Simulation summary

According to r2SCAN with HSE06 band edges, Se on Ge's site in zinc-blende GeSi [F-43m] (remark: unreliable, as a larger cell changes the relaxation energy greatly) has an avg. phonon energy (e⁻ capture at q = +2) of 35 meV.